DFT results

r2SCAN+rVV10 gives the (010) surface of NbSn2 [Fddd] (7.4 Å film) (remark: doubtful: it includes the strain energy of another functional's geometry) a surface energy σ of 1.41 J m⁻².
r2SCAN+rVV10 predicts that the (100) surface of ferroelectric orthorhombic HfO<sub>2</sub> (thickness t = 7.8 Å) has a calculated energy band gap of 4.54 eV. Experiment gives bulk HfO2 (amorphous) a band gap of 5.7 eV (electron energy loss spectroscopy).
PBEsol predicts that a sheet of PtS2 [P-3m1] (3 layers) has a valence band maximum below the vacuum level of 5.39 eV.
PBE predicts that the (11-20) surface of MoHfC [P3m1, no. 156] (thickness t = 7.8 Å) has a mean NN distance of 2.103 angstrom, a slab thickness between the outermost nuclei of 6.311 angstrom and a closest atom–atom distance of 1.991 angstrom.
PBE predicts that Cd substituting for In in Al<sub>3</sub>InO<sub>6</sub> [R3, no. 146] (1 of 4 replaced) has a unit-cell edge length a of 5.012 angstrom, a c-axis length of 13.48 angstrom, a ⟨d⟩ from the doped site to its 6 NNs of 2.267 angstrom and an atomic volume change ΔΩ/Ω<sub>0</sub> of 0.394 %.
SevenNet-l3i5 (machine-learned potential) gives Fe<sub>2</sub>TeS<sub>3</sub> [Pm, no. 6] a heat of formation of -0.37 eV/atom.
MACE-MPA-0 (machine-learned potential) gives the neutral Pd vacancy in PdBa<sub>2</sub>O<sub>3</sub> [Immm, no. 71] (30-site supercell, all Δμ = 0 relative to the elemental phases) a formation energy E<sub>f</sub> of 1.09 eV.
LDA predicts that the (010) surface of InGaSb2 [Cm] (5.7 Å film) (remark: doubtful) has an average DOS within approximately ±0.2 eV of the Fermi level of 0.403 states/eV per atom.
r2SCAN gives La substituting for Th in ThPdSn [F-43m] (1 in 8) a substitution energy E<sub>sub</sub> of 0.21 eV.
r2SCAN predicts that Pd<sub>2</sub>CaGe<sub>2</sub> [I4/mmm, no. 139] has a volume of 18.8 A^3/atom.
r2SCAN+D3(BJ) predicts that a 2D form of BiSb<sub>5</sub>Te<sub>9</sub> [Cm, no. 8] (thickness 1 layer) has a calculated direct gap E<sub>g</sub>,dir of 1.038 eV.
PBE predicts that the (11-20) surface of CoPtOSe [R3m, no. 160] (thickness t = 6.3 Å) has a surface energy σ of 0.59 J m⁻².
PBEsol predicts that AlB2-type CrB<sub>2</sub> [P6/mmm, no. 191] has a net magnetic moment μ of 0.22 μB per atom.
PBE gives the (11-20) surface of In<sub>2</sub>PSb [R3m, no. 160] (thickness t = 4.4 Å) a valence band maximum below the vacuum level of 4.93 eV.
PET-MAD-S 1.6 (machine-learned potential) predicts that a sheet of Zr2TiSe6 (remark: doubtful: the cell and its end members may not have kept one structure) has a mixing enthalpy ΔH<sub>mix</sub> with respect to TiSe<sub>2</sub> and ZrSe<sub>2</sub> in the same 2D structure of 19.29 meV atom⁻¹.
PBEsol gives the (100) surface of D022 Al<sub>3</sub>Ta (thickness t = 7.7 Å) a calculated energy band gap of 0.00 eV. In the lab, bulk Al3Ta (I4/mmm) shows a band gap of 0 eV (metallic, no gap).